DFT results

When Fe substituting for Pd (site 1 of 5) in NbPd14Ag [P4/mmm] (1 in 28) is calculated with PBEsol+SOC, the D(E) averaged from about 0.4 eV below to about 0.4 eV above EF is 1.037 states/eV per atom, the total magnetization of the cell is 4.603 μB, the largest on-site spin moment is 3.307 μB and the largest single-atom μ_orb (magnitude) is 0.059 μB.